Simulation summary

GdAl2 (Fd-3m), (100) surface, ending in half a plane of Al over Gd by r2SCAN → azimuthally averaged tensile surface stress 1.6 N/m
ZrCrP (Pnma), (001) surface, ending in Zr over P by r2SCAN → azimuthally averaged tensile surface stress 1.0 N/m
Fe5Ge (10-10) (P-3m1), terminated by 2 Fe, with FeGe beneath by r2SCAN → azimuthally averaged tensile surface stress 1.0 N/m
TiFe (Pm-3m), (110) surface, ending in TiFe over TiFe by r2SCAN → azimuthally averaged tensile surface stress 2.9 N/m
copper magnesium tin sulfide (Cu2MgSnS4) (I-42m), (102) face, Cu2MgSnS4-terminated, with Cu2MgSnS4 beneath by r2SCAN → azimuthally averaged tensile surface stress 0.1 N/m
PbSe (Cmcm), (001) surface, ending in half a plane of PbSe over PbSe by r²SCAN+rVV10 → azimuthally averaged tensile surface stress 0.3 N/m
V6O11 (102) (P-1), V2O2-terminated, with O beneath by r2SCAN → azimuthally averaged tensile surface stress 1.8 N/m
Ba6O5F (10-1) (C2/m), Ba-terminated, with Ba5O5F beneath by r2SCAN → azimuthally averaged tensile surface stress 1.5 N/m